{"compound": "ZnO", "space_group": "P3m1", "system": "Al substituting for Zn (site 4 of 5), 1 in 15", "method": "SG4", "remark": "doubtful: it includes the strain energy of another functional's geometry", "ΔE_sub [eV]": -2.83}
{"compound": "orthorhombic BeZn7Te8", "space_group": "Amm2", "system": "gallium replacing zinc (site 2 of 4), 1 in 14", "method": "HSE06", "ΔE_sub [eV]": 1.33}
{"compound": "NaCl-type CeSb", "system": "lead replacing antimony, 1 in 16", "method": "rMS-RPBEl", "remark": "doubtful: it includes the strain energy of another functional's geometry", "ΔE_sub [eV]": 1.46}
{"compound": "Ba2Pt4Ga3Sb", "space_group": "C222", "system": "Zn substituting for Pt (site 1 of 3), 1 in 12", "method": "PET-OMAD-S (machine-learned potential)", "ΔE_sub [eV]": 0.98}